Task: estimate the r2SCAN meta-GGA result for an O atom (bonded to 3 In and 1 Ga; 3.52 Å from the defect) at interstitial H (charge -1; as H on metal; nearest metals Ga at 1.6 Å, Zn at 2.0 Å, Zn at 2.4 Å, Ga at 3.1 Å and Zn at 3.1 Å) in amorphous InGaZnO4 (cooled at 3 K/ps) (remark: not checked against measurements; a learned potential made the glass; usually not the lowest form at this charge; without the cell's charged background, about 0.2 eV higher per unit of positive charge; with the core hole its sign may differ).
Answer: initial-state O 1s core-level binding energy shift relative to the O average in the defect-free film 0.51 eV and initial-state contribution to the O 1s binding energy shift, referenced to the same atom with no defect present 0.09 eV